Compound & Space group & System & Method & Workfunction [eV] \\
\hline
HfSeI & Pmmn & (001) surface & DFT-r2SCAN & 4.37 \\
(100) L10 CoPd surface & - & - & DFT-r2SCAN & 4.57 \\
(211) Zr3Si2 surface & P4/mbm, No. 127 & - & r²SCAN+rVV10 & 3.77 \\
(10-11) Ba3Ru2IrO9 surface & R-3m, No. 166 & - & DFT-r2SCAN & 2.90 \\
SrNiGe & Pnma & (001) surface, no spin & DFT-r2SCAN & 2.59 \\
Ti4AlN2 & Cmcm & (130) surface & DFT-r2SCAN & 3.82 \\
YAgBi2 & P4/nmm & (112) surface & r²SCAN+rVV10 & 4.31 \\
(103) FeCoB surface & Fmmm, No. 69 & - & DFT-r2SCAN & 4.73 \\
(212) FeNiPt2 surface & P4/mmm, No. 123 & - & DFT-r2SCAN & 4.83 \\
(132) Mn2Co3Si surface & Cmmm, No. 65 & - & DFT-r2SCAN & 4.55 \\
Sc3Ni2 & P4/mbm & (201) surface, no spin & DFT-r2SCAN & 3.19 \\
Ni3B & Pnma & (120) surface, no spin & DFT-PBEsol & 4.90 \\
(102) FeCo2 surface & P4/mmm, No. 123 & - & DFT-r2SCAN & 4.47 \\
(210) ε-FeSi surface & - & - & DFT-r2SCAN & 4.72 \\
(310) Th2Ge surface & I4/mcm, No. 140 & - & r²SCAN+rVV10 & 3.43 \\
(010) Ti6Ge5 surface & Ibam, No. 72 & - & DFT (LDA) & 4.64 \\
(0001) Ti9C2N4 surface & P-3c1, No. 165 & - & DFT-r2SCAN & 4.51 \\
(113) WMo surface & Cmmm, No. 65 & - & DFT-r2SCAN & 4.18 \\
Sc3IrO & Cmcm & (010) surface & DFT-r2SCAN & 3.42 \\
NiRhAs & P4/nmm & (110) surface, no spin & DFT-r2SCAN & 4.66 \\
(112) YFe2GaC surface & Cmcm, No. 63 & - & DFT-r2SCAN & 4.03 \\
B2 ScCu & Pm-3m & (211) surface & DFT-r2SCAN & 3.28 \\
(30-31) GdHg3 surface & P6_3/mmc, No. 194 & - & DFT-r2SCAN & 3.82 \\
(110) L12 Cu3Al surface & Pm-3m, No. 221 & - & DFT-r2SCAN & 4.57 \\
(301) Hf3Ge2 surface & P4/mbm, No. 127 & - & DFT-PBEsol & 4.06 \\
(10-17) Y4TeS2 surface & R-3m, No. 166 & - & DFT-r2SCAN & 2.88 \\
(112) Ta2NiSi2 surface & C2/m, No. 12 & spin polarisation off & DFT-r2SCAN & 4.77 \\
(021) TiTe5 surface & Cmcm, No. 63 & - & r²SCAN+D4 & 4.60 \\
(100) La2Cu5Ga3 surface & Ibam, No. 72 & - & DFT-r2SCAN & 2.50 \\
(10-14) BaCu4As2 surface & R-3m, No. 166 & - & DFT-PBEsol & 3.65 \\
(10-13) Fe5Si surface & P-3m1, No. 164 & - & DFT-r2SCAN & 4.05 \\
(21-31) Ti2NbO6 surface & P-31m, No. 162 & - & DFT-r2SCAN & 4.32 \\